First-principles data

compound & symmetry & case & functional & defect formation energy E_f (EF at midgap, most favorable chemical potentials) [eV] \\
\hline
cubic Cu3TaSe2S2 & F-43m, cubic & Hf_{Ta} defect & the study of a defect (r2SCAN, against HSE06's band edges) & 0.33 \\
tetragonal BeCdPo2 & I-42d, tetragonal & H_{i} defect & the study of a defect (r2SCAN+rVV10, against HSE06's band edges) & 1.84 \\